We ran vdW-DF2 on tetragonal PdCo8 (I4/mmm, No. 139) and found that its electronic DOS in a window of about ±0.2 eV centered on the Fermi energy is 1.163 states/eV per atom, its spin polarization around the Fermi energy is -75.13 % and its highest spin moment of any atom is 1.716 Bohr magnetons.
We ran HSE on tetragonal CaNi2SiAs (I4mm, No. 107) and found that its electronic DOS in a window of about ±0.2 eV centered on the Fermi energy is 0.393 states/eV per atom.
When monoclinic ZrNbSe4 (P2/m, No. 10) is calculated with r2SCAN+D3(BJ), the electronic DOS in a window of about ±0.2 eV centered on the Fermi energy is 0.428 states/eV per atom.
When Nb6InSn (Pm-3) is calculated with HSE, the electronic DOS in a window of about ±0.2 eV centered on the Fermi energy is 1.220 states/eV per atom.
When tetragonal WMoPt4 (P4/mmm, No. 123) is calculated with HSE, the electronic DOS in a window of about ±0.2 eV centered on the Fermi energy is 0.547 states/eV per atom, the Voigt–Reuss–Hill shear modulus is 127.6 GPa, the Young's modulus (Voigt–Reuss–Hill average) is 333.1 GPa, the second-order elastic constant C11 is 542.6 GPa, the second-order elastic constant C12 is 105.1 GPa and the second-order elastic constant C13 is 206.8 GPa.
When tetragonal MgRhCu2 (I4/mmm, No. 139) is calculated with HISS+SOC, the electronic DOS in a window of about ±0.2 eV centered on the Fermi energy is 0.367 states/eV per atom and the mean carrier speed at the Fermi energy is 6.491 10⁵ m/s.
When rhombohedral SrCaPt3Zn (R3m, No. 160) (under uniaxial strain of +1.5% in the [1-100] direction, other dimensions fixed) is calculated with r2SCAN+SOC, the electronic DOS in a window of about ±0.2 eV centered on the Fermi energy is 0.282 states/eV per atom, the total energy per atom referenced to zero strain is 2.685 meV per atom and the applied uniaxial stress (σ > 0 for tension) is 2.924 GPa.
We ran LDA on tetragonal TaRu2Ag (I-4m2, No. 119) and found that its electronic DOS in a window of about ±0.2 eV centered on the Fermi energy is 1.218 states/eV per atom and its mean carrier speed at the Fermi energy is 2.296 10⁵ m/s.